Q: What does r2SCAN+SOC give for the (010) surface of Sc2S2Te in Immm (12.6 Å film) (remark: doubtful: it includes the strain energy of another functional's geometry)?
A: The surface energy is 0.4 J/m².

Task: estimate the HSE06 result for a (010) film of Pt2B (about 8 Å thick, with Au for the outermost Pt).
Answer: computed band gap 0.0 eV